First-principles data

La/Al co-doped SrTiO3 perovskite (1 La replacing Sr and 1 Al replacing Ti per 4 f.u.), lowest-energy configuration found, (110) film under 0% biaxial strain, space group P1, pseudocubic axes with a ≤ b, single domain, constant strain, 0 K by GGA-PBEsol (remark: the same calculation in r2SCAN+rVV10 missed its lab check; for one orientation of the dopants; the cell is polar, so this may be a frozen ferroelectric's response; omits the quantum motion that keeps real SrTiO3 non-polar) => minimum eigenvalue of the total (electronic + ionic) dielectric tensor 59.0, intermediate principal value of the static permittivity tensor 105, largest principal zero-frequency dielectric constant 161
gas-phase electron-impact dissociative ionization IrH2Cl2 + e⁻ → H⁺ + IrHCl2 + 2e⁻ by r²SCAN-D4//ωB97X-D3(BJ) (remark: not checked against measurements) => thermodynamic threshold energy at 0 K 16.34 eV
Al substituting for Hf in a TiN(001)/monoclinic HfO2(010)/TiN(001) stack carrying 3.7 extra O atoms per nm², in m-HfO2, 5.9 Å from the outermost atomic plane of the electrode at interface 1, coordinated by 7 O, 9.4×10¹³ cm⁻² by LAK (remark: one site in one model; not checked against measurements) => ΔEf at the electrode EF, fcc Al and hcp Hf as chemical-potential references 1.98 eV
h-BN-like GaN with 41.7% Sc substitution on the cation sublattice, layers constrained to be planar, +2% biaxial strain relative to the wurtzite phase's (0001) plane, one Ga28Sc20N48 SQS cell by GGA-PBEsol (remark: the same calculation in HSE06 missed its lab check) => calculated energy band gap (counting any defect levels) 1.70 eV
In-Ga-Zn oxide (amorphous, 2:1:1 metal atomic ratio), O atom (bonded to 1 In and 2 Ga; 3.34 Å from the defect) at an O vacancy holding one H (charge +1; as H on metal; the missing O was bonded to 1 In, 1 Ga and 1 Zn; nearest metals Ga at 1.8 Å, In at 2.3 Å, Zn at 2.6 Å, Ga at 3.3 Å and Zn at 3.5 Å) by r²SCAN (remark: not checked against measurements; a learned potential made the glass; without the cell's charged background, about 0.2 eV higher per unit of positive charge; with the core hole its sign may differ) => O 1s binding energy shift without final-state effects, relative to the O average in the defect-free film 0.46 eV, O 1s binding energy shift without final-state effects, relative to the same atom in the absence of the defect 0.05 eV
hydrogen transfer from adsorbed (CH3)3CNH to the N-terminated ε-TaN(10-11) surface to form adsorbed (CH3)3CN by RPBE//rev-vdW-DF2 (remark: not checked against measurements) => reaction energy at infinite separation of the adsorbed species -0.69 eV
zinc blende indium monophosphide (space group F-43m, cubic), silicon–phosphorus complex (Si_In–P_In), charge +1, Cs symmetry, local vibrational mode: the 6th highest of 10 found about its light atoms, in a phonon gap by r²SCAN (remark: its lab check passed, but had no case like this; the defect has a further local mode, which wasn't calculated; further local modes may be missing) => ν_harm 225 cm-1, harmonic frequency with the defect's ²⁸Si replaced by ³⁰Si 224 cm-1
zirconium(III) nitride (ZrN) (space group Fm-3m, cubic), silver diffusing by the vacancy mechanism, replacing zirconium, with a zirconium-site vacancy as its partner by r²SCAN (remark: not checked against measurements) => binding energy of the solute–vacancy pair (positive values mean binding) -0.01 eV